Calculations on LaIrAl in Pbcm, orthorhombic with r²SCAN yield a field gradient Vzz (La) of -9.91 ×10²¹ V/m², a field gradient's asymmetry (La) of 0.76, a quadrupole coupling size (La) of 49.3 MHz, a highest NQR line (La) of 9.92 MHz, a field gradient Vzz (Al) of -2.43 ×10²¹ V/m² and a field gradient's asymmetry (Al) of 0.07.
Calculations on Bi2CuSbO6 in P21/c, monoclinic with r²SCAN yield a field gradient Vzz (Bi) of 6.76 ×10²¹ V/m², a field gradient's asymmetry (Bi) of 0.69, a quadrupole coupling size (Bi) of 68.9 MHz, a highest NQR line (Bi) of 11.0 MHz, a field gradient Vzz (Cu) of -8.41 ×10²¹ V/m² and a field gradient's asymmetry (Cu) of 0.96.